Simulation summary

Calculations on the Nb_W defect in trigonal Mo1 S2 Se2 W1 (space group P3m1) (sublattice concentration 1/4) with DFT (PBEsol) (remark: doubtful: it includes the strain energy of another functional's geometry) yield a substitutional energy of -1.0 eV.
With PET-OMat-S (machine-learned potential), we obtain for the P_C defect in monoclinic C1 Hf3 N2 (space group C2/m) (sublattice concentration 1/5) a substitutional energy of 1.7 eV.
Calculations on a vanadium atom occupying a Mo lattice site in tetragonal Mo1 O6 Re1 (space group P4mm) (sublattice concentration 1/4) with DFT (PBE) (remark: doubtful) yield a substitutional energy of -0.4 eV.
With DFT (r2SCAN), we obtain for the P_Te defect in rhombohedral Ge1 S1 Sn1 Te1 (space group R3m) (sublattice concentration 1/7) a substitutional energy of 0.7 eV.
Calculations on the P_O defect (next to 6 Mg) in tetragonal Cd1 Mg6 O8 Zn1 (space group P4/mmm) (sublattice concentration 1/16) with SevenNet-0+D3(BJ) (machine-learned potential) yield a substitutional energy of 6.7 eV.
Calculations on Sn substituting for Zr in HfZrCN (space group R3m) (1 in 7) with DFT (PBEsol) yield a substitutional energy of 5.8 eV.
Calculations on C substituting for P in In3P2As (space group P-3m1) (1 in 8) with DFT (PBEsol) yield a substitutional energy of 3.5 eV.
Calculations on S substituting for Br in AuBr (space group Fddd) (under +2% of biaxial strain in the (110) plane, 1 in 16) with PET-OMat-S (machine-learned potential) yield a substitutional energy of 1.0 eV.
Calculations on the Si_Ga defect in trigonal Ga1 In1 N4 Sc2 (space group P3m1) (sublattice concentration 1/4) with DFT (PBEsol) (remark: doubtful) yield a substitutional energy of -0.2 eV.
With DFT (r2SCAN), we obtain for Ga substituting for Ge in Li2PbGeS4 (space group I-42m) (1 in 4) a substitutional energy of 0.5 eV.
Calculations on the N_O defect (6-fold site) in A-La2O3 ((0001)-oriented, in-plane biaxial strain of +1%, 1 of 18 sites doped) with DFT (LDA) (remark: doubtful: it includes the strain energy of another functional's geometry) yield a substitutional energy of 5.3 eV.
With DFT (PBEsol), we obtain for the Zn_Ga defect in rhombohedral As1 Ga1 In1 P1 (space group R3m) (sublattice concentration 1/7) a substitutional energy of 0.4 eV.
Calculations on the Pt_Co defect (site 2 of 2) in hexagonal Co6 Mo1 Nb1 (space group P-6m2) (sublattice concentration 1/18) with DFT (r2SCAN) (remark: doubtful: the cells may be in different spin or electronic states, so their differences needn't come from the stated change) yield a substitutional energy of -1.6 eV.
Calculations on the In_Al defect in tetragonal Al2 Cd1 S4 (space group I41/amd) (sublattice concentration 1/8) with DFT (LDA) yield a substitutional energy of 1.5 eV.
With PBE+D3(BJ), we obtain for the I_S defect in trigonal Pt2 S1 Se1 Te2 (space group P3m1) (sublattice concentration 1/4) a substitutional energy of 0.8 eV.
With rVV10, we obtain for the Hf_Sb defect (site 1 of 2) in trigonal Bi2 Ge1 Sb2 Te7 (space group P3m1) (sublattice concentration 1/6) (remark: doubtful) a substitutional energy of -0.8 eV.
Calculations on the Al_Sc defect in monoclinic N3 Sc2 Y1 (space group C2/m) (sublattice concentration 1/10) with DFT (PBEsol) yield a substitutional energy of 2.6 eV.
With DFT (r2SCAN), we obtain for the Mo_Fe defect in ferrite (Fe) (sublattice concentration 1/32) (remark: doubtful) a substitutional energy of 0.6 eV.
With DFT (PBEsol), we obtain for the Si_Ga defect in rhombohedral Ga1 In1 S3 (space group R3c) (sublattice concentration 1/8) (remark: doubtful) a substitutional energy of 0.7 eV.
Calculations on the S_N defect (next to 4 Ga) in monoclinic Al1 Ga3 N2 P2 (space group Cm) (sublattice concentration 1/8) with r2SCAN+D4 (remark: doubtful: it includes the strain energy of another functional's geometry) yield a substitutional energy of 0.1 eV.
With PBE+D3(BJ), we obtain for the As_Se defect in orthorhombic S1 Se1 Si1 (space group Pban) (sublattice concentration 1/16) a substitutional energy of 1.6 eV.
With MACE-MPA-0 (machine-learned potential), we obtain for the Sc_Ba defect in cotunnite-type BaH2 (sublattice concentration 1/8) a substitutional energy of 0.8 eV.
With DFT (PBE), we obtain for the Fe_Ni defect in hexagonal Co2 Ge1 Ni1 Si1 (space group P-6m2) (ε_biaxial = +1.5%, strain plane (0001) in the ordered-cell basis, doping level 1/6) a substitutional energy of 0.3 eV.
With PBE+D3(BJ), we obtain for Bi substituting for Te in NbMoSe2Te2 (space group P-6m2) (1 in 8) a substitutional energy of 0.5 eV.
With LAK, we obtain for the Te_P defect in trigonal Al3 As1 N1 P1 (space group P3m1) (sublattice concentration 1/4) (remark: doubtful: it includes the strain energy of another functional's geometry) a substitutional energy of 2.1 eV.
With DFT (LDA), we obtain for the Pb_Li defect in hexagonal Li1 O1 Rb1 (space group P63/mmc) (sublattice concentration 1/8) a substitutional energy of 3.4 eV.
With PET-MAD-S 1.6 (machine-learned potential), we obtain for Si substituting for Al in CoAl3 (space group Pm-3m) (1 in 24) a substitutional energy of 0.5 eV.
Calculations on the P_C defect in trigonal C1 N2 Nb2 W1 (space group P3m1) (sublattice concentration 1/4) with DFT (PBE) yield a substitutional energy of 1.1 eV.
With PET-OMat-S (machine-learned potential), we obtain for the As_Sn defect in orthorhombic Ge7 Sn1 (space group Pmm2) (sublattice concentration 1/4) a substitutional energy of 0.0 eV.
Calculations on the Bi_Co defect in tetragonal Cl2 Co1 (space group I-42d) (sublattice concentration 1/10) with MACE-MPA-0 (machine-learned potential) yield a substitutional energy of -0.4 eV.
Calculations on the O_N defect (next to 4 Sc and 2 Y) in monoclinic Al1 N5 Sc3 Y1 (space group Cm) (sublattice concentration 1/15) with DFT (r2SCAN) yield a substitutional energy of -3.0 eV.
With DFT (r2SCAN), we obtain for the Zr_Hf defect in trigonal C1 Hf2 N1 (space group P-3m1) (sublattice concentration 1/18) a substitutional energy of 0.0 eV.